Computed values

r2SCAN molecular dynamics predicts that one impact of a neutral 25 eV He atom on monolayer MoS2 (0° off-normal, 0 K slab, initial line of flight 1.44 and 1.89 Å from two S atoms of the top layer, depth z positive into the slab from the outermost host atom) (remark: one trajectory, not a mean) has a lattice kinetic energy of the slab at time 69.6 fs of 0.40 eV. r2SCAN molecular dynamics predicts that one impact of a neutral 6.8 eV Xe atom on clean (111)-oriented platinum surface (45° off-normal incidence, aimed along a line 1.72 Å from one top-layer Pt atom and 1.99 Å from another, substrate temperature 0 K, depths relative to the highest substrate atom, negative above it) (remark: one trajectory, not a mean) has a lattice kinetic energy of the slab at time 1.3 fs of 0.00 eV, a lattice kinetic energy of the slab at time 24 fs of 0.00 eV, a lattice kinetic energy of the slab at time 44.4 fs of 0.00 eV, a lattice kinetic energy of the slab at time 64.9 fs of 0.00 eV, a lattice kinetic energy of the slab at time 85.7 fs of 0.01 eV and a lattice kinetic energy of the slab at time 108.5 fs of 0.36 eV. r2SCAN molecular dynamics gives one impact of a neutral 8 eV He atom on clean (100)-oriented tungsten surface (incident along the normal, on a line that passes 0.35 Å from W 1.5 Å below the top and 1.87 Å from W 3.1 Å below the top, slab at 0 K, depths below the host's highest atom, negative above it) (remark: one trajectory, not a mean) a lattice kinetic energy of the slab at time 22.7 fs of 0.33 eV, a lattice kinetic energy of the slab at time 28.2 fs of 0.58 eV, a lattice kinetic energy of the slab at time 32.8 fs of 0.73 eV, a lattice kinetic energy of the slab at time 36.6 fs of 0.71 eV, a lattice kinetic energy of the slab at time 43.8 fs of 0.60 eV and a lattice kinetic energy of the slab at time 47.3 fs of 0.54 eV. r2SCAN molecular dynamics gives one impact of a neutral 25 eV Ar atom on clean m-HfO2(-111) (incident along the normal, aimed at a point 0.1 Å from the middle of the widest gap between the top atoms, on a line that passes 0.30 Å from O 2.0 Å below the top and 1.78 Å from Hf 1.5 Å below the top, slab at 0 K, depths below the host's highest atom, negative above it) (remark: one trajectory, not a mean) a lattice kinetic energy of the slab at time 35.3 fs of 4.79 eV, a lattice kinetic energy of the slab at time 55.5 fs of 9.00 eV, a lattice kinetic energy of the slab at time 68 fs of 7.80 eV, a lattice kinetic energy of the slab at time 80.2 fs of 5.90 eV, a lattice kinetic energy of the slab at time 102.2 fs of 5.50 eV and a lattice kinetic energy of the slab at time 113 fs of 5.62 eV. r2SCAN molecular dynamics gives one impact of a neutral 35 eV Ar atom on clean (111)-oriented copper surface (normal incidence, aimed 0.1 Å from the topmost Cu atom, impact parameters 0.10 Å to top-layer Cu and 1.36 Å to Cu lying 2.1 Å below the top, slab temperature 0 K, depth measured from the topmost host atom (negative above it)) (remark: one trajectory, not a mean) a lattice kinetic energy of the slab at time 38.2 fs of 19.32 eV, a lattice kinetic energy of the slab at time 54.9 fs of 22.56 eV, a lattice kinetic energy of the slab at time 69.2 fs of 15.06 eV, a lattice kinetic energy of the slab at time 83.9 fs of 16.12 eV, a lattice kinetic energy of the slab at time 98.6 fs of 12.25 eV and a lattice kinetic energy of the slab at time 139.7 fs of 8.74 eV. r2SCAN molecular dynamics gives one impact of a neutral 56 eV Ar atom on graphite (0001) substrate (incident along the normal, aimed at a point 0.1 Å from the highest C atom, on a line that passes 0.10 Å from C at the top and 1.36 Å from C at the top, slab at 0 K, depths below the host's highest atom, negative above it) (remark: the total energy wasn't well conserved; one trajectory, not a mean) a lattice kinetic energy of the slab at time 170.4 fs of 24.01 eV and a lattice kinetic energy of the slab at time 414.2 fs of 16.08 eV. r2SCAN molecular dynamics gives one impact of a neutral 50 eV Ar atom on rearranged form of amorphous SiO2 with F (incident along the normal, aimed at a point 0.1 Å from the middle of the widest gap between the top atoms, on a line that passes 1.84 Å from F 0.5 Å below the top and 1.56 Å from O 1.2 Å below the top, slab at 0 K, depths below the host's highest atom, negative above it) (remark: one trajectory, not a mean; a learned potential made the glass) a lattice kinetic energy of the slab at time 254.1 fs of 14.49 eV. r2SCAN molecular dynamics gives one impact of a neutral 25 eV Ar atom on clean Si0.5Ge0.5(100)-p(2×2) surface with buckled dimers (incident along the normal, aimed at a point 0.1 Å from the highest Si atom, on a line that passes 0.10 Å from Si 0.9 Å below the top and 1.97 Å from Ge 3.1 Å below the top, slab at 0 K, depths below the host's highest atom, negative above it) (remark: one trajectory, not a mean) a lattice kinetic energy of the slab at time 1.2 fs of 0.00 eV, a lattice kinetic energy of the slab at time 7.1 fs of 0.00 eV, a lattice kinetic energy of the slab at time 13 fs of 0.00 eV, a lattice kinetic energy of the slab at time 19.1 fs of 0.05 eV, a lattice kinetic energy of the slab at time 26 fs of 3.19 eV and a lattice kinetic energy of the slab at time 27.5 fs of 6.38 eV. r2SCAN molecular dynamics predicts that one impact of a neutral 75 eV Ar atom on bare Si(100), with buckled dimers (p(2×2)) (incident along the normal, aimed at a point 0.1 Å from the highest Si atom, on a line that passes 0.10 Å from Si at the top and 1.82 Å from Si 1.4 Å below the top, slab at 0 K, depths below the host's highest atom, negative above it) (remark: one trajectory, not a mean) has a lattice kinetic energy of the slab at time 375 fs of 7.47 eV and a lattice kinetic energy of the slab at time 417 fs of 7.76 eV. r2SCAN molecular dynamics gives one impact of a neutral 25 eV Ar atom on structurally reorganized variant of NH2- and NH-bearing amorphous Si3N4 (incidence: normal, impact parameters: 1.12 Å (N, 4.2 Å deep) and 0.41 Å (Si, 5.2 Å deep), slab temperature: 0 K, depth origin: topmost host atom, positive downward) (remark: the total energy wasn't well conserved; one trajectory, not a mean; a learned potential made the glass) a lattice kinetic energy of the slab at time 1.2 fs of 0.00 eV, a lattice kinetic energy of the slab at time 7.1 fs of 0.00 eV, a lattice kinetic energy of the slab at time 13 fs of 0.01 eV, a lattice kinetic energy of the slab at time 19 fs of 0.05 eV, a lattice kinetic energy of the slab at time 25 fs of 0.09 eV and a lattice kinetic energy of the slab at time 31.1 fs of 0.14 eV.